Zn-doped GaAs (F-43m, 3.4×10²⁰ cm⁻³, 1.56% of Ga sites substituted) (periodically repeated neutral dopants, lattice constants fixed at the undoped r2SCAN values, no SOC) was studied in LAK on r²SCAN geometries (remark: not checked against measurements), where its shift of the valence band edge on doping (aligned at the host's cores) equals 0.054 eV, its spectral weight kept by the valence band edge equals 97 %, its share of the valence band edge on Zn equals 1.5 %, its shift of the conduction band edge on doping (aligned at the host's cores) equals 0.029 eV, its spectral weight kept by the conduction band edge equals 98 % and its share of the conduction band edge on Zn equals 0.2 %.
Within r²SCAN, 3C-SiC (F-43m) with B on 6.25% of the Si sites (3.0×10²¹ cm⁻³) (periodic array of neutral dopants, at the undoped r2SCAN lattice, no spin-orbit coupling) (remark: not checked against measurements) is found to have a shift of the valence band edge on doping (aligned at the host's cores) of 0.250 eV, a spectral weight kept by the valence band edge of 97 %, a share of the valence band edge on B of 2.3 %, a shift of the conduction band edge on doping (aligned at the host's cores) of 0.248 eV, a spectral weight kept by the conduction band edge of 99 % and a share of the conduction band edge on B of 0.9 %.
Ga-doped SiGe (F-43m, 2.2×10²⁰ cm⁻³, 0.926% of Ge sites substituted) (ordered alloy, periodic dopants in charge state q = 0, undoped lattice parameters from r2SCAN, w/o SOC) was studied in TASK on r²SCAN geometries (remark: not checked against measurements), where its shift of the valence band edge on doping (aligned at the host's cores) equals 0.044 eV, its spectral weight kept by the valence band edge equals 98 %, its share of the valence band edge on Ga equals 1.5 %, its shift of the conduction band edge on doping (aligned at the host's cores) equals 0.018 eV, its spectral weight kept by the conduction band edge equals 99 % and its share of the conduction band edge on Ga equals 0.3 %.
3C-SiC (F-43m) with B on 6.25% of the C sites (3.0×10²¹ cm⁻³) (periodic array of neutral dopants, at the undoped r2SCAN lattice, no spin-orbit coupling) was studied in HSE06 on r²SCAN geometries (remark: not checked against measurements), where its shift of the valence band edge on doping (aligned at the host's cores) equals 0.582 eV, its spectral weight kept by the valence band edge equals 73 %, its share of the valence band edge on B equals 17 %, its shift of the conduction band edge on doping (aligned at the host's cores) equals 0.146 eV, its spectral weight kept by the conduction band edge equals 99 % and its share of the conduction band edge on B equals 2.1 %.
Within r²SCAN, Sn-doped InP (F-43m, 7.3×10²⁰ cm⁻³, 3.7% of In sites substituted) (ordered neutral dopants, r2SCAN+rVV10 lattice parameters of the pristine host, spin-orbit coupling neglected) (remark: not checked against measurements) is found to have a shift of the valence band edge on doping (aligned at the host's cores) of -0.037 eV, a spectral weight kept by the valence band edge of 99 %, a share of the valence band edge on Sn of 0.5 %, a shift of the conduction band edge on doping (aligned at the host's cores) of -0.158 eV, a spectral weight kept by the conduction band edge of 84 % and a share of the conduction band edge on Sn of 7.8 %.
In2O3 (Ia-3) with Ta on 3.12% of the In sites (9.5×10²⁰ cm⁻³) (periodic array of neutral dopants, site beside 6 O, at the undoped r2SCAN lattice, site symmetry 2, no spin-orbit coupling) was studied in r²SCAN (remark: not checked against measurements; another form is close in energy, and other methods may prefer it), where its shift of the valence band edge on doping (aligned at the host's cores) equals -0.079 eV, its spectral weight kept by the valence band edge equals 89 %, its share of the valence band edge on Ta equals 0.0 %, its shift of the conduction band edge on doping (aligned at the host's cores) equals -0.021 eV, its spectral weight kept by the conduction band edge equals 99 % and its share of the conduction band edge on Ta equals 0.7 %.
Within TASK on r²SCAN geometries, B-doped SiGe (F-43m, 8.7×10²⁰ cm⁻³, 3.7% of Ge sites substituted) (ordered alloy, periodic dopants in charge state q = 0, undoped lattice parameters from r2SCAN, w/o SOC) (remark: not checked against measurements) is found to have a shift of the valence band edge on doping (aligned at the host's cores) of 0.077 eV, a spectral weight kept by the valence band edge of 99 %, a share of the valence band edge on B of 1.8 %, a shift of the conduction band edge on doping (aligned at the host's cores) of 0.040 eV, a spectral weight kept by the conduction band edge of 97 % and a share of the conduction band edge on B of 0.5 %.
SiGe (F-43m) with C on 1.56% of the Si sites (3.7×10²⁰ cm⁻³) (ordered alloy, periodic array of neutral dopants, at the undoped r2SCAN lattice, no spin-orbit coupling) was studied in TASK on r²SCAN geometries (remark: not checked against measurements), where its shift of the valence band edge on doping (aligned at the host's cores) equals -0.002 eV, its spectral weight kept by the valence band edge equals 99 %, its share of the valence band edge on C equals 0.7 %, its shift of the conduction band edge on doping (aligned at the host's cores) equals -0.011 eV, its spectral weight kept by the conduction band edge equals 94 % and its share of the conduction band edge on C equals 2.3 %.
3C-SiC (F-43m) containing 3.0×10²¹ cm⁻³ of substitutional Ge_C (6.25% of the C sublattice) (periodically repeated neutral dopants, lattice constants fixed at the undoped r2SCAN values, no SOC) was studied in r²SCAN (remark: not checked against measurements), where its shift of the valence band edge on doping (aligned at the host's cores) equals 0.661 eV, its spectral weight kept by the valence band edge equals 56 % and its share of the valence band edge on Ge equals 24 %.
the 3C polytype of SiC (F-43m) in which gallium substitutes for 1.56% of the silicon atoms (7.6×10²⁰ dopants per cm³) (periodically repeated neutral dopants, lattice constants fixed at the undoped r2SCAN values, no SOC) was studied in TASK on r²SCAN geometries (remark: not checked against measurements), where its shift of the valence band edge on doping (aligned at the host's cores) equals 0.108 eV, its spectral weight kept by the valence band edge equals 83 %, its share of the valence band edge on Ga equals 4.2 %, its shift of the conduction band edge on doping (aligned at the host's cores) equals 0.057 eV, its spectral weight kept by the conduction band edge equals 99 % and its share of the conduction band edge on Ga equals 1.0 %.
Within HSE06 on r²SCAN geometries, InGaZnO4 (space group R3m) doped with 1.4×10²¹ cm⁻³ Nb on 11.1% of the In sites (Ga and Zn ordered into separate layers, periodic C_1h impurity centers in the neutral charge state, lattice vectors from r2SCAN before doping, SOC off) (remark: not checked against measurements; another form is close in energy, and other methods may prefer it) is found to have a shift of the valence band edge on doping (aligned at the host's cores) of 0.018 eV, a spectral weight kept by the valence band edge of 99 %, a share of the valence band edge on Nb of 0.1 %, a spin splitting of the valence band edge (minority minus majority) of 0.001 eV, a shift of the conduction band edge on doping (aligned at the host's cores) of -0.039 eV and a spectral weight kept by the conduction band edge of 86 %.
ZnO (P63mc) at a doping level of 1.2×10²¹ cm⁻³ (2.78% substitution of Zn by In) (periodically repeated neutral dopants, lattice constants fixed at the undoped r2SCAN values, no SOC) was studied in LAK on r²SCAN geometries (remark: not checked against measurements), where its shift of the valence band edge on doping (aligned at the host's cores) equals -0.017 eV, its spectral weight kept by the valence band edge equals 94 %, its share of the valence band edge on In equals 0.1 %, its shift of the conduction band edge on doping (aligned at the host's cores) equals -0.140 eV, its spectral weight kept by the conduction band edge equals 98 % and its share of the conduction band edge on In equals 6.5 %.